Calculated properties

| formula | space group | system | method | electron effective mass [electron masses] |
|---|---|---|---|---|
| Cr1 Mo1 O6 | #38 | +0.75% biaxial strain in the (001) plane | r2SCAN | 0.93 |
| Cd1 O2 Sn1 | #11 | - | optB88-vdW | 0.44 |
| ordered ZnS0.5Te0.5 | #156 | - | PBE+D3(BJ) | 0.13 |
| Sc3GaN4 | R-3m | - | PBEsol | 0.32 |
| Ga1 In1 O6 Y2 | #187 | -1% uniaxial strain along [1-100] | WC | 0.37 |
| cubic yttrium sesquioxide | - | +1.2% biaxial strain in the (001) plane | PBEsol | 0.51 |
| K2Te3 | Pnma | +2.4% shear strain between [010] and [001] | PBEsol | 0.21 |
| Al2 Ga1 In1 O6 | #146 | - | SCAN | 0.33 |